First-principles data

tetragonal CaTiPt2Sn (#119) by DFT-r2SCAN -> calculated bandgap 0.0 eV